Computed values

Formula & Symmetry & Method & Directionally averaged hole effective mass (harmonic mean) [m_e] \\
\hline
YGaN$_2$ & P$\bar{4}$m2 & LDA & 1.330 \\